First-principles data

At the r²SCAN level, ScCd3 in P63/mmc, No. 194 shows a ΔE_f of -0.2 eV/atom.
According to HSE, AlGeSe in R-3m has a calculated direct band gap of 1.41 eV and a calculated band gap including spin-orbit coupling of 1.30 eV.
According to r²SCAN, CoAl2 in Fd-3m, No. 227 has an atomic volume of 13 Å³ per atom.
At the revTPSS level, Ho3Co4Ga4 in Immm, No. 71 shows a ΔE_f of -0.4 eV/atom.
At the r²SCAN+rVV10 level, Cu3VS4 in I-42m shows a D_calc of 4.38 g/cm3, an energy relative to competing phases of 76 meV/atom and a cohesive energy of 4.33 eV/atom. When Cu3VS4 (sulvanite, P-43m) is measured, the density is 4 g/cm³ (specific gravity).
According to the study of adsorption in BEEF-vdW (on RPBE's structures), Ta4Ni2C(111) in Fd-3m, No. 227 has a BEEF-vdW ensemble spread in ΔE_ads(CO) of 0.23 eV.
At the r²SCAN+rVV10 level, AgZn2AlSe4 in I-42m, No. 121 shows a ΔE_f of -0.8 eV/atom.
According to r²SCAN, Ta6Mo5Pt in Immm, No. 71 has a D_calc of 14.68 g/cm3, an energy relative to competing phases of -28 meV/atom, a cohesive energy of 7.11 eV/atom and an electronic DOS g(E_F) of 0.45 per eV per atom.
According to r²SCAN+rVV10, HgTaTe2 in R-3m has a calculated band-gap energy of 0.0 eV.
At the DD-RSH-CAM level, KPO3 in Pnma shows a calculated fundamental gap at the DD-RSH-CAM level of 10.11 eV.
According to r²SCAN, H at an interstitial site in Mo3Zn3N in Fd-3m, No. 227 has a binding energy (BE) of one additional H atom of -0.45 eV, a change in cell volume induced by one extra hydrogen atom of 1.4 Å3 and a ΔM_tot of the cell on adding one H atom of 0.00 μB.
According to r²SCAN+U, Li2Mn2Si4O11 in P-1, No. 2 has a D_calc of 3.16 g/cm3 and an energy relative to competing phases of 9 meV/atom.